Simulation summary

Fe6BSi2 in P-62m, hexagonal by PBEsol+DMFT → largest long-lived d-shell local moment in the paramagnetic state 1.417 μ_B, max. d-shell μ_inst 2.087 μ_B, m*/m_band 3.139
TaMn2Fe2Cd in C2 by PBEsol+DMFT → largest long-lived d-shell local moment in the paramagnetic state 1.192 μ_B, max. d-shell μ_inst 2.306 μ_B, m*/m_band 2.296
Ni5Al in P-62m, hexagonal, (10-10) facet, 11.2 Å film by PBEsol+DMFT → largest long-lived d-shell local moment in the paramagnetic state 0.439 μ_B, max. d-shell μ_inst 1.020 μ_B, m*/m_band 2.165
Pd5Ni2 in I4/mmm, (100) surface, 4.0 Å film by PBEsol+DMFT → largest long-lived d-shell local moment in the paramagnetic state 0.811 μ_B, max. d-shell μ_inst 1.059 μ_B